{"formula": "Mo₆W", "sg": "C2/m", "case": "(110) slab, 13.0 Å thick film", "xc": "PBE", "surface energy γ [J m⁻²]": 3.03}
{"formula": "C38-type AlGeMn", "case": "(100) slab, 9.7 Å thick film", "xc": "vdW-DF2", "remark": "doubtful: it includes the strain energy of another functional's geometry", "surface energy γ [J m⁻²]": 0.91}
{"formula": "LaSbO4", "sg": "Pbcn", "case": "(010) surface, 12.9 Å film", "xc": "MACE-MPA-0 (machine-learned potential)", "surface energy γ [J m⁻²]": 1.09}
{"formula": "ordered W₀.₅Mo₀.₅C", "sg": "P-3m1", "case": "(10-10) slab, 5.1 Å thick film", "xc": "PBE", "surface energy γ [J m⁻²]": 2.44}
{"formula": "L10 NiPd", "sg": "P4/mmm", "case": "(110) surface, 3.8 Å film", "xc": "PBEsol", "surface energy γ [J m⁻²]": 2.08}
{"formula": "CoNiSi", "sg": "Pnma", "case": "(100) surface, 4.9 Å film", "xc": "PET-OMat-S (machine-learned potential)", "surface energy γ [J m⁻²]": 2.10}
{"formula": "Sr", "sg": "Im-3m", "case": "(001) slab, 21.0 Å thick film", "xc": "LDA", "remark": "doubtful: it includes the strain energy of another functional's geometry", "surface energy γ [J m⁻²]": 0.43}
{"formula": "orthorhombic Ge₂Mo", "case": "(001) slab, 4.3 Å thick film", "xc": "LDA", "remark": "doubtful: it includes the strain energy of another functional's geometry", "surface energy γ [J m⁻²]": 2.52}
{"formula": "CdO", "sg": "Fm-3m", "case": "(001) slab, 14.1 Å thick film", "xc": "PBEsol", "surface energy γ [J m⁻²]": 0.69, "experimental value": "CdO (Fm-3m): mean surface energy 0.5 J/m² (rough surface enthalpy from heat of dissolution of powder, heat of solution calorimetry)"}
{"formula": "Ca₂MgPb₂Sr", "sg": "Pmn2₁", "case": "(100) slab, 7.6 Å thick film", "xc": "PBE", "surface energy γ [J m⁻²]": 0.54}
{"formula": "IrRu₂", "sg": "C2/m", "case": "(001) slab, 6.2 Å thick film", "xc": "PET-OMAD-S (machine-learned potential)", "surface energy γ [J m⁻²]": 3.30}
{"formula": "CoFe", "sg": "Cmme", "case": "(110) slab, 9.1 Å thick film", "xc": "MEAM (force field)", "remark": "doubtful: this method may have relaxed the cell to another structure than the given one", "surface energy γ [J m⁻²]": 2.09}
{"formula": "CdCl₄Na₂", "sg": "Pbam", "case": "(010) slab, 5.9 Å thick film", "xc": "BLYP", "surface energy γ [J m⁻²]": 0.16}
{"formula": "AlMg", "sg": "R-3m", "case": "(10-10) slab, 7.0 Å thick film", "xc": "SevenNet-0 (machine-learned potential)", "surface energy γ [J m⁻²]": 0.59}
{"formula": "hexagonal close-packed Zn", "case": "(0001) slab, 7.4 Å thick film", "xc": "MS2", "surface energy γ [J m⁻²]": 0.49, "experimental value": "surface energy 0.575 J/m² (hcp, single crystal, (0001) face, cleavage)"}
{"formula": "BiNaSSe", "sg": "Pmn2₁", "case": "(100) slab, 8.4 Å thick film", "xc": "PBEsol", "remark": "doubtful: it includes the strain energy of another functional's geometry", "surface energy γ [J m⁻²]": 0.34}